DFT results

According to r2SCAN+rVV10, the reaction [C11H19O2]* + RuO4 → [C11H19O2]O2RuO2* at a full inhibitor layer of 2,2,6,6-tetramethyl-3,5-heptanedione (enol) (bound by Hthd + OH* → C11H19O2* + H2O; 1.4 per nm²) on amorphous SiO2 with 4.1 OH per nm² (1.45 nm² cell) (remark: one patch of a glass that a learned potential made; the reference layer relaxed to a lower form; the slab has a lower form) has a reacting C-O distance at the transition state (shorter of two) of 2.06 Å and a reacting C-O distance at the transition state (longer of two) of 2.09 Å.